compound; symmetry; method; energy separation ΔE to the next valence band [eV]
Rb2HoYO4; P-3m1; r²SCAN; 0.00
BaCrO4; I41/a; r²SCAN; 0.02
Ba3P14; P2_1/c; r²SCAN; 0.00
Cl12CsLi3Sr4; Im-3; r2SCAN+rVV10; 0.00
LaO6TiV; P3; r²SCAN; 0.12
RbS2; I-42d; r2SCAN+rVV10; 0.00
F11O5Sb7; C2; r²SCAN; 0.01
F12RaSb2; C2; r2SCAN+rVV10; 0.03
K2O6PV; P2_1/c; r²SCAN; 0.00
C16H12N2NiO8S4; P-1; r2SCAN+rVV10; 0.05
CsGeHgSe3; C2/m; r2SCAN+rVV10; 0.00
CsKI2; R-3m; r2SCAN+rVV10; 0.00